First-principles data

anglesite (PbSO4) in Pnma by HSE06 → calculated direct band gap 5.90 eV, calculated band-gap energy (incl. SOC) 5.06 eV, calculated direct band gap with SOC 5.30 eV
orthorhombic C10H8N2S2 in C2221, no. 20 by r2SCAN+rVV10 → ΔE(VB1–VB2) 0.00 eV
TbNi4P2 in P42/mnm by r²SCAN (remark: 4f levels left out) → calculated band gap 0.00 eV
Na3Fe2Cl8 in C2/m by r2SCAN+U+rVV10 → closest Fe–Cl contact distance 2.25 angstrom, closest Na–Cl contact distance 2.75 angstrom
monoclinic PdY2Si2 in C2/m, no. 12 by r²SCAN → calculated band gap 0.00 eV
MnRh5Ir2 in I4/mmm by r²SCAN → imaginary part of the interband dielectric function at 3 eV 20, imaginary part of the interband dielectric function at 5 eV 5.2
orthorhombic NiZr3N in Cmcm, no. 63 by r²SCAN → Zr 4d orbital occupancy per atom 2.9, DOS-weighted average of E − E_F over occupied Zr 4d states -2.20 eV, Ni 3d orbital occupancy per atom 8.8, DOS-weighted average of E − E_F over occupied Ni 3d states -2.34 eV, N 2p orbital occupancy per atom 4.1, DOS-weighted average of E − E_F over occupied N 2p states -4.77 eV
tetragonal AuMg2SrGe in I4mm, no. 107 by r²SCAN → main component V_zz of the EFG tensor at Sr 4.98 ×10²¹ V/m², EFG asymmetry parameter η at the Sr site 0.00, magnitude of C_Q(Sr) 36.8 MHz, frequency of the uppermost Sr NQR line 6.13 MHz, main component V_zz of the EFG tensor at Mg -0.23 ×10²¹ V/m², EFG asymmetry parameter η at the Mg site 0.87
YIrGe2 in Immm by r²SCAN → real permittivity ε′ at 633 nm 8.2, imaginary part of the dielectric function at 633 nm 14
La2In in Cmcm by r²SCAN → La 5d orbital occupancy per atom 2.3, DOS-weighted average of E − E_F over occupied La 5d states -1.21 eV, La 4f orbital occupancy per atom 0.1, DOS-weighted average of E − E_F over occupied La 4f states -0.74 eV, In 5s orbital occupancy per atom 1.2, DOS-weighted average of E − E_F over occupied In 5s states -5.27 eV
trigonal PtMnCuO6 in P-31c, no. 163 by HSE06 → calculated band gap 0.15 eV
monoclinic C18H22N2O6 in C2, no. 5 by r2SCAN+rVV10 → calculated band gap 1.73 eV
orthorhombic PtCuAsSe2 in Cmc21, no. 36 by r²SCAN → As 4p orbital occupancy per atom 3.2, DOS-weighted average of E − E_F over occupied As 4p states -4.68 eV, Se 4p orbital occupancy per atom 4.5, DOS-weighted average of E − E_F over occupied Se 4p states -4.03 eV
Hf2Ag3 in P4/nmm by r²SCAN → normalized volume derivative of the magnetic moment, (V/M)(dM/dV) 0.56, bulk modulus of elasticity 129 GPa
trigonal Cr2PrRbO8 in P-3m1, no. 164 by r2SCAN shifted to the HSE06 gap → static refractive index n(0) 1.86, clamped-ion dielectric permittivity ε(∞) 3.47, index of refraction at 589 nm 1.93, Δn (long-wavelength limit) 0.040, birefringence value (Δn) at λ = 589 nm 0.036, Abbe's number 17
Mg2Ta2FeCoIr2 in P-4m2 by r²SCAN → volume-normalized absorption cross section of a small nanosphere in water (400–700 nm) 8.8 μm²/μm³, volume-normalized absorption cross section of a small nanosphere in water (700–1350 nm) 5.4 μm²/μm³